First-principles data

| Crystal | Space group | Theory | Resistivity times mean free path along worst axis [×10⁻¹⁶ Ω m²] |
|---|---|---|---|
| monoclinic Ti2Sc4Si3C3 | C2/c | DFT-r2SCAN | 100 |